[r²SCAN+rVV10//rev-vdW-DF2] surface reaction AlCl(ads) → Al(ads) + Cl(ads) on Al/Rh-terminated RhAl(110) (remark: this method puts whole depositions too far uphill): reaction energy relative to isolated adsorbed species, without coadsorbate interactions = 0.82 eV
[rev-vdW-DF2//r²SCAN+rVV10] fluorine-terminated m-HfO₂(-111) with a F surface density of 18.3 nm⁻², reaction Hf* + 4 F* + HCl(g) → Hf vacancy + HfF3Cl(g) + HF(g) at a top Hf atom (originally bonded to already come out onto the surface, 6.3 Å from its site, and has 6 F), reconstructed surface, 1.31 nm² cell (remark: r2SCAN+rVV10 missed its lab check on which materials etch; the surface has many rebuilt forms, and lower ones may exist; the surface is metastable, as it has a lower form): energy change of the overall reaction per etched atom = 2.45 eV